We ran r2SCAN meta-GGA on Zr on Si's site next to a vacancy of Si in α-quartz SiO2 (space group P3221) (charge 0) (remark: such values missed their lab check) and found that its initial-state O 1s BE shift vs. pristine bulk (one atom, 1.1 Å from defect center) is 5.04 eV, its initial-state O 1s BE shift vs. pristine bulk (one atom, 1.6 Å from defect center) is 2.51 eV, its initial-state O 1s BE shift vs. pristine bulk (one atom, 1.8 Å from defect center) is 2.37 eV, its initial-state O 1s BE shift vs. pristine bulk (one atom, 1.9 Å from defect center) is -1.26 eV, its initial-state O 1s BE shift vs. pristine bulk (one atom, 3.0 Å from defect center) is -1.06 eV and its initial-state O 1s core-level binding-energy shift relative to the perfect crystal (single atom 3.1 Å from the defect center, lower value of the 2 inequivalent sites at that distance) is -0.66 eV.